Calculated properties

[HSE06 hybrid DFT] Li2CuSn2, (001) film, about 10 Å thick, with Ag for the outermost Li: computed Eg = 0.00 eV